A random distribution of interstitial hydrogen in Al (aluminium) (Fm-3m, cubic) (12.0 per 100 lattice sites, atoms at rest, averaged over directions) was studied in PBEsol + Kubo-Greenwood (remark: not checked against measurements), where its residual resistivity equals 7.5 μΩ cm and its residual resistivity per defect concentration equals 0.62 μΩ cm per % of sites.
Within PBEsol + Kubo-Greenwood, a random distribution of interstitial oxygen in Al3Ti (titanium trialuminide) (I4/mmm, tetragonal) (D022 structure, 3.1 per 100 lattice sites, atoms at rest, averaged over directions) (remark: not checked against measurements) is found to have a residual resistivity of 58.4 μΩ cm and a residual resistivity per defect concentration of 19 μΩ cm per % of sites.
non-crystalline HfSi (melt-quenched, atoms at rest) was studied in LDA + Kubo-Greenwood on PBEsol geometries (remark: the same calculation in r2SCAN missed its lab check on glasses; a learned potential made the glass), where its residual resistivity equals 195 μΩ cm.
Within r²SCAN + Kubo-Greenwood on PBEsol geometries, randomly distributed Al_Os substitutional defects in Al3Os2 (I4/mmm, tetragonal) (6.0 per 100 lattice sites, or 15% of the Os sites, atoms at rest, averaged over directions) (remark: not checked against measurements; spin-orbit coupling, which is left out, would probably raise it) is found to have a residual resistivity of 236 μΩ cm and a residual resistivity per defect concentration of 39 μΩ cm per % of sites.
Within PBEsol + Kubo-Greenwood, randomly distributed Al_Ru substitutional defects in RuAl (ruthenium monoaluminide) (Pm-3m, cubic) (6.1 per 100 lattice sites, or 12% of the Ru sites, atoms at rest, averaged over directions) (remark: not checked against measurements) is found to have a residual resistivity of 57.2 μΩ cm and a residual resistivity per defect concentration of 9.3 μΩ cm per % of sites.
Within PBEsol + Kubo-Greenwood, randomly distributed O_N substitutional defects in TiN (titanium(III) nitride) (Fm-3m, cubic) (12.0 per 100 lattice sites, or 24% of the N sites, atoms at rest, averaged over directions) (remark: not checked against measurements) is found to have a residual resistivity of 35.0 μΩ cm and a residual resistivity per defect concentration of 2.9 μΩ cm per % of sites.
Randomly placed Co vacancies in CoSi2 (Fm-3m) (5.8 per 100 lattice sites, or 17% of the Co sites, atoms at rest, averaged over directions) was studied in PBEsol + Kubo-Greenwood (remark: not checked against measurements), where its residual resistivity equals 51.7 μΩ cm and its residual resistivity per defect concentration equals 8.9 μΩ cm per % of sites.
Within r²SCAN + Kubo-Greenwood on PBEsol geometries, randomly placed Al atoms on Cu sites in Cu (Fm-3m) (5.8 per 100 lattice sites, atoms at rest, averaged over directions) (remark: not checked against measurements) is found to have a residual resistivity of 5.2 μΩ cm and a residual resistivity per defect concentration of 0.90 μΩ cm per % of sites.
Randomly located silicon vacancy defects (V_Si) in TiSi2 (titanium disilicide) (Cmcm, orthorhombic) (12.1 per 100 lattice sites, or 18% of the Si sites, atoms at rest, averaged over directions) was studied in r²SCAN + Kubo-Greenwood on PBEsol geometries (remark: not checked against measurements), where its residual resistivity equals 173 μΩ cm and its residual resistivity per defect concentration equals 14 μΩ cm per % of sites.
Randomly placed Al atoms on Hf sites in HfN (Fm-3m) (2.9 per 100 lattice sites, or 6% of the Hf sites, atoms at rest, averaged over directions) was studied in PBEsol + Kubo-Greenwood (remark: not checked against measurements), where its residual resistivity equals 11.4 μΩ cm and its residual resistivity per defect concentration equals 4.0 μΩ cm per % of sites.
Within r²SCAN + Kubo-Greenwood on PBEsol geometries, randomly located zirconium vacancy defects (V_Zr) in ZrSi2 (zirconium disilicide) (Cmcm, orthorhombic) (11.8 per 100 lattice sites, or 35% of the Zr sites, atoms at rest, averaged over directions) (remark: not checked against measurements; many defects may have changed form on relaxing; a cell changed shape, which a film might not allow) is found to have a residual resistivity of 158 μΩ cm and a residual resistivity per defect concentration of 13 μΩ cm per % of sites.
Within r²SCAN + Kubo-Greenwood on PBEsol geometries, randomly placed Cl atoms on C sites in TaC (Fm-3m) (12.0 per 100 lattice sites, or 24% of the C sites, atoms at rest, averaged over directions) (remark: not checked against measurements; the lattice partly rebuilt itself on relaxing; a cell changed shape, which a film might not allow; not fully relaxed) is found to have a residual resistivity of 149 μΩ cm and a residual resistivity per defect concentration of 12 μΩ cm per % of sites.
Randomly located tantalum vacancy defects (V_Ta) in TaSi2 (tantalum disilicide) (P6222, hexagonal) (3.2 per 100 lattice sites, or 10% of the Ta sites, atoms at rest, averaged over directions) was studied in LDA + Kubo-Greenwood on PBEsol geometries (remark: not checked against measurements), where its residual resistivity equals 145 μΩ cm and its residual resistivity per defect concentration equals 46 μΩ cm per % of sites.
Within PBEsol + Kubo-Greenwood, randomly distributed H_N substitutional defects in W2N (ditungsten nitride) (I41/amd, tetragonal) (6.2 per 100 lattice sites, or 19% of the N sites, atoms at rest, averaged over directions) (remark: not checked against measurements) is found to have a residual resistivity of 54.7 μΩ cm and a residual resistivity per defect concentration of 8.8 μΩ cm per % of sites.
Randomly placed Al atoms on Ir sites in IrAl (Pm-3m) (6.1 per 100 lattice sites, or 12% of the Ir sites, atoms at rest, averaged over directions) was studied in r²SCAN + Kubo-Greenwood on PBEsol geometries (remark: not checked against measurements; over 15% unsure, as the sampled cells differ; the extrapolation to zero broadening is over 20% unsure; spin-orbit coupling, which is left out, would probably raise it), where its residual resistivity equals 96.7 μΩ cm and its residual resistivity per defect concentration equals 16 μΩ cm per % of sites.
Within r²SCAN + Kubo-Greenwood on PBEsol geometries, non-crystalline Ru30Al45O25 (melt-quenched, atoms at rest) (remark: this method missed its lab check on glasses; the true value may be far higher, owing to localization; its elements have begun to separate, so it may depend on the cell's size; a learned potential made the glass) is found to have a residual resistivity of 435 μΩ cm.